DFT results

the elementary step RuF* + H* ⟶ Ru* + HF* on Al/Ru-terminated RuAl(110) was studied in harmonic transition-state theory on optB88-vdW//rev-vdW-DF2 (remark: the same calculation in rev-vdW-DF2 missed its lab check on barriers; the saddle is only one stage's, and another may be higher; DFT didn't follow the whole path), where its log10(kf/s⁻¹) at 200 °C, per site at unit coverages equals -4.2, its log10(kf/s⁻¹) at 300 °C, per site at unit coverages equals -1.2, its log10(kf/s⁻¹) at 400 °C, per site at unit coverages equals 1.0 and its log10 of the reverse rate constant in s⁻¹ at 300 °C, per site at unit coverages equals 11.2.

adsorbed CH3O → adsorbed CH3 + adsorbed O on η2-CuAl(001) with Al/Cu termination, lattice axes labelled so that b < c < a was studied in harmonic transition-state theory on rev-vdW-DF2 (remark: this method missed its lab check on barriers), where its log10 kf(200 °C) in s⁻¹ equals -1.4, its log10 kf(300 °C) in s⁻¹ equals 1.4, its log10 kf(400 °C) in s⁻¹ equals 3.4 and its log10 of the reverse rate constant in s⁻¹ at 300 °C, per site at unit coverages equals -7.4.

the surface reaction SiFN(CH3)2_ads → SiN(CH3)2_ads + F_ads on NiSi(010) terminated by both Ni and Si atoms (axis convention b < a < c) was studied in harmonic transition-state theory on optB88-vdW//rev-vdW-DF2 (remark: the same calculation in rev-vdW-DF2 missed its lab check on barriers), where its log10 kf(200 °C) in s⁻¹ equals 4.5, its log10 kf(300 °C) in s⁻¹ equals 6.2, its log10 kf(400 °C) in s⁻¹ equals 7.4 and its log10 of the reverse rate constant in s⁻¹ at 300 °C, per site at unit coverages equals 7.0.

Within harmonic transition-state theory on rev-vdW-DF2, the reaction SiCl3* → SiCl2* + Cl* on Ni-terminated δ-Ni2Si(100) (axes b < a < c) precovered with 5.7 SiCl per nm² (slab cell with a surface area of 1.05 nm²) (remark: this method missed its lab check on clean surfaces' barriers; the layer rearranges into a higher form than its reference, and a lower one may exist) is found to have a log10 kf(200 °C) in s⁻¹ of 11.6, a log10 kf(300 °C) in s⁻¹ of 11.8, a log10 kf(400 °C) in s⁻¹ of 11.9 and a log10 of the reverse rate constant in s⁻¹ at 300 °C, per site at unit coverages of 7.4.

Within harmonic transition-state theory on r²SCAN+rVV10//rev-vdW-DF2, the reaction Hf(CH3O)(MeCp)2(NH2)* → Hf(CH3O)(MeCp)2(NH)* + H* on Hf/N-terminated HfN(100) (remark: the same calculation in rev-vdW-DF2 missed its lab check on barriers) is found to have a log10 kf(200 °C) in s⁻¹ of 0.3, a log10 kf(300 °C) in s⁻¹ of 2.5, a log10 kf(400 °C) in s⁻¹ of 4.0 and a log10 of the reverse rate constant in s⁻¹ at 300 °C, per site at unit coverages of -1.3.

Within harmonic transition-state theory on rev-vdW-DF2, the reaction SiH4* + Br* → SiH3* + HBr* on Mo/Si-terminated tetragonal MoSi2(110) (remark: this method missed its lab check on barriers) is found to have a log10(kf/s⁻¹) at 200 °C, per site at unit coverages of -0.5, a log10(kf/s⁻¹) at 300 °C, per site at unit coverages of 1.9, a log10(kf/s⁻¹) at 400 °C, per site at unit coverages of 3.5 and a log10 of the reverse rate constant in s⁻¹ at 300 °C, per site at unit coverages of 12.8.

SiI* → I* + Si* on the Si-terminated (110) surface of Mo5Si3 was studied in harmonic transition-state theory on optB88-vdW//rev-vdW-DF2 (remark: the same calculation in rev-vdW-DF2 missed its lab check on barriers; an earlier saddle may be higher), where its log10 kf(200 °C) in s⁻¹ equals 11.9, its log10 kf(300 °C) in s⁻¹ equals 12.0, its log10 kf(400 °C) in s⁻¹ equals 12.1 and its log10 of the reverse rate constant in s⁻¹ at 300 °C, per site at unit coverages equals 9.1.

the reaction H2O* → OH* + H* on Si-terminated Mo3Si(110) precovered with 17.7 O per nm² (1.35 nm² cell) was studied in harmonic transition-state theory on r²SCAN+rVV10//rev-vdW-DF2 (remark: the same calculation in rev-vdW-DF2 missed its lab check on clean surfaces' barriers; the surface itself rearranges; the layer rearranges into a lower form than its reference; the layer has a lower arrangement that the search missed; the barrier may be far too high, as the path may not begin at the reactant's lowest pose; counts from the reactant's rearranged layer; the top may be too high, as its layer is in a higher form than the reactant's; may include a further rebuilding of the surface; only an estimate, as no saddle converged; may be too fast, as any rise to the separated fragments isn't counted), where its log10 kf(200 °C) in s⁻¹ equals -16.7, its log10 kf(300 °C) in s⁻¹ equals -11.5 and its log10 kf(400 °C) in s⁻¹ equals -7.9.

Within harmonic transition-state theory on r²SCAN+rVV10//rev-vdW-DF2, the surface reaction Mo(C6H6)2(NH3)(ads) → Mo(C6H6)2(ads) + NH3(ads) on Mo/N-terminated β-Mo2N(001) (remark: the same calculation in rev-vdW-DF2 missed its lab check on barriers; an adsorbate's ring lies on the surface, and has nearly left its metal; no saddle, as the path falls straight to the products) is found to have a log10 kf(200 °C) in s⁻¹ of -11.8, a log10 kf(300 °C) in s⁻¹ of -7.0 and a log10 kf(400 °C) in s⁻¹ of -3.7.

Within harmonic transition-state theory on RPBE//rev-vdW-DF2, the reaction Al(Me-amd)I* → AlI* + Me-amd* on Al-terminated Ni2Al3(10-11) (Me-amd: N,N'-dimethylacetamidinate) is found to have a log10 kf(200 °C) in s⁻¹ of 8.2, a log10 kf(300 °C) in s⁻¹ of 9.3, a log10 kf(400 °C) in s⁻¹ of 10.0 and a log10 of the reverse rate constant in s⁻¹ at 300 °C, per site at unit coverages of 2.6.

Within harmonic transition-state theory on rev-vdW-DF2, the reaction Ru(dmbd)(CO)3* → Ru(CH3C(CH)C(CH2)CH3)(CO)3* + H* on Ru(10-15) precovered with 5.9 O per nm² (1.69 nm² cell, dmbd: 2,3-dimethylbutadiene) (remark: this method missed its lab check on clean surfaces' barriers; the search may have missed a lower arrangement of the layer; may be too fast, as any rise to the separated fragments isn't counted) is found to have a log10 kf(200 °C) in s⁻¹ of 1.8, a log10 kf(300 °C) in s⁻¹ of 3.8, a log10 kf(400 °C) in s⁻¹ of 5.3 and a log10 of the reactive sticking probability at 300 °C, assuming no blocking by the layer of 0.0.

Within harmonic transition-state theory on r²SCAN+rVV10//rev-vdW-DF2, the reaction SiF4* → SiF3* + F* on Si-terminated TaSi2(10-12) precovered with 3.9 Cl per nm² (1.53 nm² cell) (remark: the same calculation in rev-vdW-DF2 missed its lab check on clean surfaces' barriers) is found to have a log10 kf(200 °C) in s⁻¹ of 6.2, a log10 kf(300 °C) in s⁻¹ of 7.2, a log10 kf(400 °C) in s⁻¹ of 7.8, a log10 of the reverse rate constant in s⁻¹ at 300 °C, per site at unit coverages of 3.4 and a log10 of the reactive sticking probability at 300 °C, assuming no blocking by the layer of -5.2.

the reaction Si(CH3)3(OC(CH3)(CHC(CH3)(O)))* → Si(CH3)2(OC(CH3)(CHC(CH3)(O)))* + CH3* on Co(0001) was studied in harmonic transition-state theory on optB88-vdW//rev-vdW-DF2 (remark: the same calculation in rev-vdW-DF2 missed its lab check on barriers; DFT didn't follow the whole path), where its log10 kf(200 °C) in s⁻¹ equals -1.4, its log10 kf(300 °C) in s⁻¹ equals 0.9, its log10 kf(400 °C) in s⁻¹ equals 2.6, its log10 of the reverse rate constant in s⁻¹ at 300 °C, per site at unit coverages equals 0.4 and its log10 of the reaction probability per incident gas molecule at 300 °C equals -2.6.

the reaction ScCp3* → ScCp2* + (Cp)* on Al/Sc-terminated Al3Sc(111) precovered with 15.3 Al per nm² (slab cell with a surface area of 2.03 nm²) was studied in harmonic transition-state theory on rev-vdW-DF2 (remark: this method missed its lab check on clean surfaces' barriers; the surface itself rearranges; the layer rearranges into a higher form than its reference, and a lower one may exist; only an estimate, as no saddle converged; may be too fast, as any rise to the separated fragments isn't counted), where its log10 kf(200 °C) in s⁻¹ equals 6.3, its log10 kf(300 °C) in s⁻¹ equals 7.3, its log10 kf(400 °C) in s⁻¹ equals 8.0 and its log10 of the reaction probability per incident gas molecule at 300 °C equals -0.6.

the reaction MoCp2Cl2* + BH2* → MoCp2Cl* + BH2Cl* on Mo(110) was studied in harmonic transition-state theory on rev-vdW-DF2 (remark: this method missed its lab check on barriers; further bonds break past the saddle), where its log10(kf/s⁻¹) at 200 °C, per site at unit coverages equals 1.7, its log10(kf/s⁻¹) at 300 °C, per site at unit coverages equals 3.6 and its log10(kf/s⁻¹) at 400 °C, per site at unit coverages equals 4.9.

the reaction CC(CF3)O* → CF3CO* + C* on Ir(100) was studied in harmonic transition-state theory on r²SCAN+rVV10//rev-vdW-DF2 (remark: the same calculation in rev-vdW-DF2 missed its lab check on barriers), where its log10 kf(200 °C) in s⁻¹ equals 3.7, its log10 kf(300 °C) in s⁻¹ equals 5.4, its log10 kf(400 °C) in s⁻¹ equals 6.5 and its log10 of the reverse rate constant in s⁻¹ at 300 °C, per site at unit coverages equals -3.9.

Within harmonic transition-state theory on rev-vdW-DF2, SiH3SiH* → SiH3* + SiH* on the Sc/Si-terminated ScSi(010) surface (lattice parameters c < a < b) (remark: this method missed its lab check on barriers; the saddle has no imaginary mode on a rigid slab) is found to have a log10 kf(200 °C) in s⁻¹ of 9.9, a log10 kf(300 °C) in s⁻¹ of 10.4, a log10 kf(400 °C) in s⁻¹ of 10.8 and a log10 of the reverse rate constant in s⁻¹ at 300 °C, per site at unit coverages of 6.4.

the elementary step SiH2I2* → SiH2I* + I* on the Si termination of NbSi2(10-12) at 9.1 nm⁻² Cl precoverage (slab cell with a surface area of 1.53 nm²) was studied in harmonic transition-state theory on rev-vdW-DF2 (remark: this method missed its lab check on clean surfaces' barriers; the surface itself rearranges; the layer rearranges into a lower form than its reference; it may split as it lands; the layer has a lower arrangement that the search missed; counts from the reactant's rearranged layer; the top may be too high, as its layer is in a higher form than the reactant's; the search may have missed a lower arrangement of the layer; may include a further rebuilding of the surface), where its log10 kf(200 °C) in s⁻¹ equals -16.7, its log10 kf(300 °C) in s⁻¹ equals -11.7 and its log10 kf(400 °C) in s⁻¹ equals -8.1.

Within harmonic transition-state theory on rev-vdW-DF2, the elementary reaction Rh(acac)3(ads) → Rh(CH3C(O)CHC(CH2)O)(acac)2(ads) + H(ads) on the Rh(100) surface (acac: acetylacetonate) (remark: this method missed its lab check on barriers) is found to have a log10 kf(200 °C) in s⁻¹ of 10.1, a log10 kf(300 °C) in s⁻¹ of 10.5, a log10 kf(400 °C) in s⁻¹ of 10.9, a log10 of the reverse rate constant in s⁻¹ at 300 °C, per site at unit coverages of -6.6 and a log10 of the reaction probability per incident gas molecule at 300 °C of 0.0.

SiH3CH3* → SiH2CH3* + H* on Si-terminated IrSi(011) (b < a < c) with 5.1 F nm⁻² preadsorbed (slab cell with a surface area of 1.57 nm²) was studied in harmonic transition-state theory on rev-vdW-DF2 (remark: this method missed its lab check on clean surfaces' barriers; it may split as it lands), where its log10 kf(200 °C) in s⁻¹ equals 11.2, its log10 kf(300 °C) in s⁻¹ equals 11.3 and its log10 kf(400 °C) in s⁻¹ equals 11.4.

the splitting of adsorbed SiHF2 into adsorbed SiHF and one fluorine adatom on the silicon-terminated (210) face of HfSi (axis lengths b < c < a) was studied in harmonic transition-state theory on rev-vdW-DF2 (remark: this method missed its lab check on barriers), where its log10 kf(200 °C) in s⁻¹ equals 10.3, its log10 kf(300 °C) in s⁻¹ equals 10.7, its log10 kf(400 °C) in s⁻¹ equals 11.0 and its log10 of the reverse rate constant in s⁻¹ at 300 °C, per site at unit coverages equals 8.5.

Within harmonic transition-state theory on optB88-vdW//rev-vdW-DF2, CH4(ad) → CH3(ad) + H(ad) on Al/Co-terminated CoAl(110) precovered with Al(CH3) at 6.6 × 10¹⁴ cm⁻² (slab cell with a surface area of 0.91 nm²) (remark: the same calculation in rev-vdW-DF2 missed its lab check on clean surfaces' barriers; the barrier may be too high, as the path starts above the reactants' lowest state) is found to have a log10 kf(200 °C) in s⁻¹ of -4.0, a log10 kf(300 °C) in s⁻¹ of -1.5, a log10 kf(400 °C) in s⁻¹ of 0.2 and a log10 of the reactive sticking probability at 300 °C, assuming no blocking by the layer of -12.9.

Within harmonic transition-state theory on RPBE//rev-vdW-DF2, the reaction Al(CH3)3Cl* + NiCl* → Al(CH3)2Cl* + Ni(CH3)Cl* on the Al-terminated NiAl(100) surface (remark: a bond is so stretched that an adsorbate may be little more than its pieces; the saddle has no imaginary mode on a rigid slab; close to its periodic image, so may depend on the cell's size) is found to have a log10(kf/s⁻¹) at 200 °C, per site at unit coverages of 4.3, a log10(kf/s⁻¹) at 300 °C, per site at unit coverages of 5.8 and a log10(kf/s⁻¹) at 400 °C, per site at unit coverages of 6.9.

Within harmonic transition-state theory on RPBE//rev-vdW-DF2, the surface step CH3NCH* → CH3N* + CH* on Al-terminated ZrAl3(110) with the D0₂₃ structure is found to have a log10 kf(200 °C) in s⁻¹ of 0.0, a log10 kf(300 °C) in s⁻¹ of 2.2, a log10 kf(400 °C) in s⁻¹ of 3.8 and a log10 of the reverse rate constant in s⁻¹ at 300 °C, per site at unit coverages of -0.9.